Simulation summary

NdBi$_{2}$O$_{4}$Cl (space group P4/mmm)
functional: r2SCAN
Bader volume averaged over Nd sites: 15.7 Å³
Bader volume averaged over Bi sites: 20.3 Å³
Bader volume averaged over O sites: 13.6 Å³
Bader volume averaged over Cl sites: 29.2 Å³

KAgCeBr$_{6}$ (space group P-31c)
functional: r2SCAN+rVV10
Bader volume averaged over K sites: 21.7 Å³
Bader volume averaged over Ag sites: 19.8 Å³
Bader volume averaged over Ce sites: 18.9 Å³
Bader volume averaged over Br sites: 40.9 Å³